{"formula": "a-InGaZnO (In:Ga:Zn = 1:3:6)", "case": "O atom (bonded to 1 In, 1 Ga and 1 Zn; to 1 In, 1 Ga and 2 Zn without the defect; 2.65 Å from the defect) at interstitial H (charge -1; as H on metal; nearest metals Zn at 1.7 Å, Zn at 1.7 Å, Zn at 2.9 Å, Ga at 3.0 Å and Zn at 3.3 Å)", "xc": "r²SCAN", "remark": "not checked against measurements; a learned potential made the glass; usually not the lowest form at this charge; includes a lasting rearrangement of the glass; without the cell's charged background, about 0.2 eV higher per unit of positive charge; with the core hole its sign may differ", "initial-state O 1s binding-energy shift (relative to its element's mean in the defect-free film) [eV]": -0.22, "initial-state O 1s binding-energy shift (relative to the same atom without the defect) [eV]": -0.15}
{"formula": "a-InGaZnO (In:Ga:Zn = 10:1:1)", "case": "O atom (bonded to 4 In; 3.60 Å from the defect) at interstitial H (charge +1; as a hydroxyl; nearest metals In at 2.5 Å, In at 2.6 Å, In at 2.6 Å, In at 2.9 Å and In at 3.1 Å)", "xc": "r²SCAN", "remark": "not checked against measurements; a learned potential made the glass; without the cell's charged background, about 0.2 eV higher per unit of positive charge; with the core hole its sign may differ", "initial-state O 1s binding-energy shift (relative to its element's mean in the defect-free film) [eV]": -0.20, "initial-state O 1s binding-energy shift (relative to the same atom without the defect) [eV]": -0.19}
{"formula": "amorphous Ga2O3", "case": "O atom (bonded to 3 Ga; 3.49 Å from the defect) at interstitial H (charge +1; as a hydroxyl; nearest metals Ga at 2.2 Å, Ga at 2.3 Å, Ga at 2.6 Å, Ga at 2.9 Å and Ga at 2.9 Å)", "xc": "r²SCAN", "remark": "not checked against measurements; a learned potential made the glass; includes a lasting rearrangement of the glass; without the cell's charged background, about 0.2 eV higher per unit of positive charge; with the core hole its sign may differ", "initial-state O 1s binding-energy shift (relative to its element's mean in the defect-free film) [eV]": -0.39, "initial-state O 1s binding-energy shift (relative to the same atom without the defect) [eV]": -0.04}
{"formula": "amorphous phase of InGaZnO₄ (3 K/ps quench)", "case": "O atom (bonded to 1 In, 1 Ga and 2 Zn; 3.85 Å from the defect) at interstitial H (charge -1; as H on metal; nearest metals Zn at 1.7 Å, Zn at 1.9 Å, In at 2.2 Å, Ga at 2.7 Å and Ga at 3.1 Å)", "xc": "r²SCAN", "remark": "not checked against measurements; a learned potential made the glass; usually not the lowest form at this charge; includes a lasting rearrangement of the glass; without the cell's charged background, about 0.2 eV higher per unit of positive charge; with the core hole its sign may differ", "initial-state O 1s binding-energy shift (relative to its element's mean in the defect-free film) [eV]": 0.39, "initial-state O 1s binding-energy shift (relative to the same atom without the defect) [eV]": -0.15}
{"formula": "In₂O₃ (amorphous)", "case": "O atom (bonded to 4 In; 3.18 Å from the defect) at an O vacancy (charge +2; the missing O was bonded to 4 In; nearest metals In at 2.1 Å, In at 2.2 Å, In at 2.9 Å, In at 3.0 Å and In at 3.9 Å)", "xc": "r²SCAN", "remark": "not checked against measurements; a learned potential made the glass; without the cell's charged background, about 0.2 eV higher per unit of positive charge; with the core hole its sign may differ", "initial-state O 1s binding-energy shift (relative to its element's mean in the defect-free film) [eV]": 0.22, "initial-state O 1s binding-energy shift (relative to the same atom without the defect) [eV]": -0.02}
{"formula": "amorphous In-Ga-Zn oxide (In:Ga:Zn = 2:1:3)", "case": "O atom (neighbours Ga at 1.80 Å (which has 4 O), In at 2.15 Å (5 O), In at 2.19 Å (5 O); 2.53 Å from the defect) at an O vacancy holding one H (charge +1; as H on metal; the missing O was bonded to 1 In, 2 Ga and 1 Zn; nearest metals Ga at 1.8 Å, Zn at 2.0 Å, Ga at 2.3 Å, In at 2.6 Å and In at 3.3 Å)", "xc": "r²SCAN", "remark": "not checked against measurements; a learned potential made the glass; without the cell's charged background, about 0.2 eV higher per unit of positive charge; with the core hole its sign may differ", "initial-state O 1s binding-energy shift (relative to its element's mean in the defect-free film) [eV]": -0.27, "initial-state O 1s binding-energy shift (relative to the same atom without the defect) [eV]": 0.35}
{"formula": "amorphous indium zinc oxide with an atomic In:Zn ratio of 5:1", "case": "O atom (bonded to 3 In and 1 Zn; 2.82 Å from the defect) at an O vacancy holding one H (charge +1; as H on metal; the missing O was bonded to 4 In; nearest metals In at 2.2 Å, In at 2.3 Å, In at 2.5 Å, In at 2.7 Å and Zn at 2.9 Å)", "xc": "r²SCAN", "remark": "not checked against measurements; a learned potential made the glass; without the cell's charged background, about 0.2 eV higher per unit of positive charge; with the core hole its sign may differ", "initial-state O 1s binding-energy shift (relative to its element's mean in the defect-free film) [eV]": -0.14, "initial-state O 1s binding-energy shift (relative to the same atom without the defect) [eV]": 0.15}
{"formula": "a-InGaZnO (In:Ga:Zn = 1:1:2)", "case": "O atom (bonded to 1 In, 2 Ga and 1 Zn; 3.11 Å from the defect) at interstitial H (charge -1; as H on metal; nearest metals Zn at 1.7 Å, Zn at 1.7 Å, Ga at 2.5 Å, Zn at 3.0 Å and Ga at 3.2 Å)", "xc": "r²SCAN", "remark": "not checked against measurements; a learned potential made the glass; usually not the lowest form at this charge; without the cell's charged background, about 0.2 eV higher per unit of positive charge; with the core hole its sign may differ", "initial-state O 1s binding-energy shift (relative to its element's mean in the defect-free film) [eV]": -0.25, "initial-state O 1s binding-energy shift (relative to the same atom without the defect) [eV]": -0.28}
{"formula": "amorphous indium zinc oxide with an atomic In:Zn ratio of 2:1", "case": "O atom (bonded to 4 In; 2.99 Å from the defect) at an O vacancy holding two H (charge 0; as two H on metals; the missing O was bonded to 2 In and 2 Zn; nearest metals In at 2.1 Å, Zn at 2.2 Å, Zn at 2.3 Å, In at 2.3 Å and Zn at 3.3 Å)", "xc": "r²SCAN", "remark": "not checked against measurements; a learned potential made the glass; with the core hole its sign may differ", "initial-state O 1s binding-energy shift (relative to its element's mean in the defect-free film) [eV]": 0.24, "initial-state O 1s binding-energy shift (relative to the same atom without the defect) [eV]": 0.14}
{"formula": "a-InGaZnO (In:Ga:Zn = 2:1:2)", "case": "O atom (bonded to 1 In and 3 Ga; 2.95 Å from the defect) at an O vacancy (charge 0; the missing O was bonded to 1 In, 1 Ga and 1 Zn; nearest metals Ga at 1.6 Å, Zn at 1.6 Å, In at 2.0 Å, In at 3.5 Å and Ga at 3.6 Å)", "xc": "r²SCAN", "remark": "not checked against measurements; a learned potential made the glass; with the core hole its sign may differ", "initial-state O 1s binding-energy shift (relative to its element's mean in the defect-free film) [eV]": 0.36, "initial-state O 1s binding-energy shift (relative to the same atom without the defect) [eV]": -0.04}
{"formula": "a-InGaZnO (In:Ga:Zn = 2:2:1)", "case": "O atom (bonded to 2 In, 1 Ga and 1 Zn; 3.43 Å from the defect) at interstitial H (charge -1; as H on metal; nearest metals Ga at 1.7 Å, Zn at 1.7 Å, In at 3.0 Å, Ga at 3.0 Å and In at 3.2 Å)", "xc": "r²SCAN", "remark": "not checked against measurements; a learned potential made the glass; usually not the lowest form at this charge; includes a lasting rearrangement of the glass; without the cell's charged background, about 0.2 eV higher per unit of positive charge; with the core hole its sign may differ", "initial-state O 1s binding-energy shift (relative to its element's mean in the defect-free film) [eV]": 0.10, "initial-state O 1s binding-energy shift (relative to the same atom without the defect) [eV]": 0.13}
{"formula": "amorphous In-Ga-Zn oxide (In:Ga:Zn = 3:1:1)", "case": "O atom (bonded to 4 In; 3.08 Å from the defect) at an O vacancy holding one H (charge +1; as H on metal; the missing O was bonded to 2 In, 1 Ga and 1 Zn; nearest metals Ga at 1.9 Å, In at 2.4 Å, In at 2.5 Å, Zn at 2.6 Å and In at 3.4 Å)", "xc": "r²SCAN", "remark": "not checked against measurements; a learned potential made the glass; without the cell's charged background, about 0.2 eV higher per unit of positive charge; with the core hole its sign may differ", "initial-state O 1s binding-energy shift (relative to its element's mean in the defect-free film) [eV]": 0.21, "initial-state O 1s binding-energy shift (relative to the same atom without the defect) [eV]": 0.13}
{"formula": "amorphous In-Ga-Zn oxide (In:Ga:Zn = 3:1:2)", "case": "O atom (bonded to 1 In, 1 Ga and 1 Zn; 3.70 Å from the defect) at an O vacancy holding one H (charge -1; as H on metal; the missing O was bonded to 4 In; nearest metals In at 1.9 Å, In at 2.0 Å, In at 2.3 Å, In at 2.3 Å and Ga at 3.5 Å)", "xc": "r²SCAN", "remark": "not checked against measurements; a learned potential made the glass; metals trap two of the electrons, and in HSE06 such forms are almost never as stable as charge +1; without the cell's charged background, about 0.2 eV higher per unit of positive charge; with the core hole its sign may differ", "initial-state O 1s binding-energy shift (relative to its element's mean in the defect-free film) [eV]": -0.34, "initial-state O 1s binding-energy shift (relative to the same atom without the defect) [eV]": -0.19}
{"formula": "amorphous indium zinc oxide with an atomic In:Zn ratio of 1:3", "case": "O vacancy holding two H (charge +2)", "xc": "r²SCAN", "remark": "not checked against measurements; a learned potential made the glass; without the cell's charged background, about 0.2 eV higher per unit of positive charge; with the core hole its sign may differ", "initial-state O 1s binding-energy shift (averaged over the O other than a hydroxyl's within 4 Å of the defect, relative to the same atoms without it, mean over 4 sites) [eV]": 0.15, "initial-state O 1s binding-energy shift (averaged over the O other than a hydroxyl's within 4 Å of the defect, relative to the same atoms without it, lowest of 4 sites) [eV]": 0.09, "initial-state O 1s binding-energy shift (averaged over the O other than a hydroxyl's within 4 Å of the defect, relative to the same atoms without it, highest of 4 sites) [eV]": 0.21}
{"formula": "amorphous In-Zn oxide (In:Zn = 1:2)", "case": "O atom (bonded to 1 In and 3 Zn; 3.29 Å from the defect) at interstitial H (charge +1; as a hydroxyl; nearest metals Zn at 2.3 Å, Zn at 2.4 Å, In at 2.4 Å, Zn at 2.4 Å and In at 2.8 Å)", "xc": "r²SCAN", "remark": "not checked against measurements; a learned potential made the glass; without the cell's charged background, about 0.2 eV higher per unit of positive charge; with the core hole its sign may differ", "initial-state O 1s binding-energy shift (relative to its element's mean in the defect-free film) [eV]": -0.16, "initial-state O 1s binding-energy shift (relative to the same atom without the defect) [eV]": 0.04}
{"formula": "amorphous In-Ga-Zn oxide (In:Ga:Zn = 5:1:3)", "case": "O atom (bonded to 1 Ga and 2 Zn; 3.09 Å from the defect) at interstitial H (charge -1; as H on metal; nearest metals In at 1.8 Å, Zn at 1.9 Å, In at 2.7 Å, Zn at 2.8 Å and Zn at 3.6 Å)", "xc": "r²SCAN", "remark": "not checked against measurements; a learned potential made the glass; usually not the lowest form at this charge; without the cell's charged background, about 0.2 eV higher per unit of positive charge; with the core hole its sign may differ", "initial-state O 1s binding-energy shift (relative to its element's mean in the defect-free film) [eV]": -0.32, "initial-state O 1s binding-energy shift (relative to the same atom without the defect) [eV]": -0.18}
{"formula": "a-InGaZnO (In:Ga:Zn = 1:2:1)", "case": "O atom (bonded to 2 In and 1 Ga; 3.08 Å from the defect) at an O vacancy (charge +2; the missing O was bonded to 1 In and 2 Ga; nearest metals In at 1.8 Å, Ga at 1.9 Å, Ga at 2.2 Å, Ga at 3.5 Å and Zn at 3.7 Å)", "xc": "r²SCAN", "remark": "not checked against measurements; a learned potential made the glass; includes a lasting rearrangement of the glass; without the cell's charged background, about 0.2 eV higher per unit of positive charge; with the core hole its sign may differ", "initial-state O 1s binding-energy shift (relative to its element's mean in the defect-free film) [eV]": -0.38, "initial-state O 1s binding-energy shift (relative to the same atom without the defect) [eV]": -0.26}
{"formula": "amorphous indium gallium oxide with an atomic In:Ga ratio of 1:2", "case": "O atom (bonded to 3 Ga; 2.71 Å from the defect) at an O vacancy holding one H (charge -1; as H on metal; the missing O was bonded to 4 Ga; nearest metals Ga at 1.7 Å, Ga at 2.0 Å, Ga at 2.2 Å, Ga at 2.2 Å and Ga at 3.3 Å)", "xc": "r²SCAN", "remark": "not checked against measurements; a learned potential made the glass; it may ionize in a larger cell; metals trap two of the electrons, and in HSE06 such forms are almost never as stable as charge +1; without the cell's charged background, about 0.2 eV higher per unit of positive charge; with the core hole its sign may differ", "initial-state O 1s binding-energy shift (relative to its element's mean in the defect-free film) [eV]": 0.45, "initial-state O 1s binding-energy shift (relative to the same atom without the defect) [eV]": 0.40}
{"formula": "a-InGaZnO (In:Ga:Zn = 4:2:3)", "case": "O atom (bonded to 1 In and 2 Ga; 2.86 Å from the defect) at interstitial H (charge -1; as H on metal; nearest metals In at 1.9 Å, In at 1.9 Å, Ga at 2.8 Å, Ga at 2.9 Å and In at 3.2 Å)", "xc": "r²SCAN", "remark": "not checked against measurements; a learned potential made the glass; usually not the lowest form at this charge; without the cell's charged background, about 0.2 eV higher per unit of positive charge; with the core hole its sign may differ", "initial-state O 1s binding-energy shift (relative to its element's mean in the defect-free film) [eV]": 0.04, "initial-state O 1s binding-energy shift (relative to the same atom without the defect) [eV]": 0.04}
{"formula": "a-InGaZnO (In:Ga:Zn = 2:1:1)", "case": "O atom (bonded to 1 In, 1 Ga and 1 Zn; 2.93 Å from the defect) at an O vacancy holding two H (charge +2; as one H on metal and a hydroxyl; the missing O was bonded to 4 In; nearest metals In at 2.0 Å, In at 2.3 Å, In at 2.4 Å, In at 2.7 Å and In at 3.6 Å)", "xc": "r²SCAN", "remark": "not checked against measurements; a learned potential made the glass; without the cell's charged background, about 0.2 eV higher per unit of positive charge; with the core hole its sign may differ", "initial-state O 1s binding-energy shift (relative to its element's mean in the defect-free film) [eV]": -0.11, "initial-state O 1s binding-energy shift (relative to the same atom without the defect) [eV]": 0.13}